Computed values

When a neutral C-site vacancy (site 5 of 7) in GeSi7C7Sn in Cm (48 atoms/cell) is calculated with HSE, the density of states within about 0.4 eV of the Fermi level is 0.005 states/eV per atom.
When Ge substituting for Sc (8-fold site) in Sc5Si3 in P63/mcm (1 in 20) is calculated with r²SCAN, the density of states within about 0.4 eV of the Fermi level is 0.600 states/eV per atom.